Simulation summary

tetragonal ZnSiBi2 (No. 122) by PBEsol => ΔHf 0.25 eV atom⁻¹
BaSr2O3 (Immm) by Hartree-Fock+SOC => B0 84 GPa
monoclinic CdGa4 (No. 12) by PBEsol (remark: without LO-TO splitting) => highest-frequency Γ mode without LO–TO splitting 207 1/cm
tetragonal Zn2AgZr3 (No. 123) by PBEsol => ΔHf -0.21 eV atom⁻¹
orthorhombic Be2RaAsP (No. 63) by BEEF-vdW => ΔHf -0.60 eV atom⁻¹
monoclinic GePbN2O (No. 8) by RPA@r²SCAN => ΔHf 0.10 eV atom⁻¹
Al3P2Sb (P3m1) by TPSS => average volume per atom 23.5 Å³ per atom
MoCo2 (Fd-3m) by PBEsol+SOC => magnetic moment per atom 0.61 μB per atom
FePt2Ni (Cmmm) by optPBE-vdW => mean density of states in a window of roughly ±0.4 eV centred on EF 1.025 states/eV per atom, degree of spin polarisation around EF -54.35 %, largest atomic spin magnetic moment 3.141 μB
monoclinic NbP2 (No. 12), -1% biaxial strain in the (001) plane by PET-OMat-S (machine-learned potential) => E_strained − E_unstrained 2.808 meV atom⁻¹, avg. in-plane stress (+ = tension) -2.611 GPa
orthorhombic Al3PAsSb (No. 20) by HSE06 => average volume per atom 24.0 Å³ per atom
monoclinic Sn5SiC6 (No. 8) by r2SCAN => polycrystalline longitudinal sound velocity 6.090 km/s, aggregate shear-wave velocity VS 3.574 km/s, θD from the mean sound velocity 474.4 K
tetragonal Al3CuRu2W2 (No. 99) by r2SCAN => 300 K lattice-scattering resistivity in the basal plane 50.27 μΩ cm, e-ph resistivity at room temperature (I ∥ c) 82.54 μΩ cm, electron-phonon mass enhancement parameter λ 0.818, electron mean free path λ (300 K) 2.421 nm
rhombohedral V2ZrC2 (No. 166) by PBEsol => average volume per atom 11.6 Å³ per atom
monoclinic WCaO4 (No. 13) by DD-RSH-CAM => calculated bandgap energy 6.49 eV
trigonal Ga2Ag2LaSr (No. 164), -1.2% uniaxial strain along [11-20] by r2SCAN => mean density of states in a window of roughly ±0.2 eV centred on EF 0.895 states/eV per atom
monoclinic MgSr5O6 (No. 12) by PBEsol => B0 97 GPa
hexagonal Al3AgY3Ge2 (No. 189) by HSE03 => average volume per atom 20.4 Å³ per atom
tetragonal Cd4S2SeTe (No. 115) by PBEsol => calculated direct band gap 0.440 eV
tetragonal BeMg3N2O (No. 123) by TASK => average electron effective mass 0.34 m0
hexagonal Ga2PdAgTi2 (No. 187) by r2SCAN => mean density of states in a window of roughly ±0.2 eV centred on EF 0.735 states/eV per atom, intraband plasma frequency ωp (isotropic average) 4.739 eV, basal-plane Drude plasma energy ħω_p 3.007 eV, ωp ∥ c 7.022 eV, bulk resistivity × MFP, directional mean 9.673 10⁻¹⁶ Ω m², in-plane ρ0 × λ (⊥ c) 22.96 10⁻¹⁶ Ω m²
cubic GaIr2V (No. 225) by r2SCAN => average Fermi velocity 1.546 10⁵ m/s, degree of spin polarisation around EF 93.16 %, largest atomic spin magnetic moment 1.654 μB
trigonal PtHf2S4Se2 (No. 156) by rSCAN (remark: doubtful: it includes the strain energy of another functional's geometry) => ΔHf -1.32 eV atom⁻¹
tetragonal Zn2BaGeSi (No. 107) by PBEsol => mean density of states in a window of roughly ±0.2 eV centred on EF 0.201 states/eV per atom, Voigt–Reuss–Hill shear modulus 45.98 GPa, isotropic Young's modulus in the Voigt–Reuss–Hill (VRH) scheme 112.1 GPa, elastic tensor component C11 120.6 GPa, elastic tensor component C12 32.74 GPa, elastic tensor component C13 44.96 GPa
monoclinic ZrGe3S2Se6 (No. 6) by HSE06+D3(BJ) => average volume per atom 22.0 Å³ per atom
Pb3HgSe4 (P4/mmm) by PBEsol => elastic tensor component C33 109.7 GPa, elastic tensor component C44 13.55 GPa, Hill-averaged Poisson ratio 0.315, polycrystalline longitudinal sound velocity 3.148 km/s, aggregate shear-wave velocity VS 1.635 km/s, θD from the mean sound velocity 181.5 K
tetragonal VCdAg2Te4 (No. 121), -1.5% uniaxial strain along [001] by PBEsol+SOC => calculated bandgap energy 0.00 eV
rhombohedral TlSr2RbI6 (No. 146) by r²SCAN+SOC => average volume per atom 49.3 Å³ per atom
InSb3SeTe5 (R3m) by rVV10 => average volume per atom 32.7 Å³ per atom
rhombohedral AuBa2P (No. 160) by PBEsol => Voigt–Reuss–Hill shear modulus 13.84 GPa, isotropic Young's modulus in the Voigt–Reuss–Hill (VRH) scheme 35.87 GPa, elastic tensor component C11 46.36 GPa, elastic tensor component C12 22.46 GPa, elastic tensor component C13 19.89 GPa
YRuSi (P4/nmm) by HSE06 => minimum optical phonon frequency ω_min at the Γ point (imaginary modes negative) 134.8 1/cm
monoclinic Sn2Cd2As2PSb (No. 5) by PET-OMAD-S (machine-learned potential) => ΔHf -0.05 eV atom⁻¹